compound, case, theory, remark, "shortest C-Ru distance (adsorbate C, surface Ru) [Å]", longest C-C bond length in the adsorbate [Å]
CH2C(C)C(C)CH2 adsorbed on Ru(0001) precovered with 3.9 O per nm², 1.02 nm² cell, rev-vdW-DF2, "the layer rearranges into a higher form than its reference, and a lower one may exist", 1.96, 1.49